compound & symmetry & case & method & computed band gap [eV] \\
\hline
(1 0 0)-oriented Nb2Al3 surface & No. 12 & 3.5 Å film & r²SCAN & 0.00 \\
(1 1 0)-oriented LaYRhCu surface & No. 216 & 9.9 Å film & PBEsol & 0.00 \\
MgZnTe2 & Pna21 & - & r2SCAN+D3(BJ)+SOC & 2.19 \\
Cd2GePbAs4 & Fmm2 & - & HSE06 & 0.00 \\
K2PdTe2 & Immm & (100) surface, 12.0 Å film & vdW-DF-cx & 0.00 \\
(10-10)-oriented FeCoSi surface & No. 189 & 20.3 Å film & HSE06 & 0.00 \\
HfZrZn2Ga4 & No. 139 & - & WC & 0.00 \\
(1 0 1)-oriented La9Ga4 surface & No. 87 & 9.3 Å film & HSE12s & 0.00 \\
CaNi2SiAs & No. 107 & - & r²SCAN & 0.00 \\
Y6Au4AlGa & No. 139 & - & LDA & 0.00 \\
Ir2CoZn & I-4m2 & (100) surface, 3.7 Å film & HSE06 & 0.00 \\
Pb6Sn2Te3SSe4 & No. 8 & - & PBEsol & 0.17 \\
(0 0 1)-oriented BaPdIn surface & No. 12 & 22.8 Å film & HISS & 0.00 \\
NaMg2InSe4 & No. 121 & - & r2SCAN+D3(BJ) & 2.64 \\
MgPtNiAl & F-43m & - & HSE06 & 0.00 \\
GeGa2Te4 & No. 82 & - & B3PW91 & 1.25 \\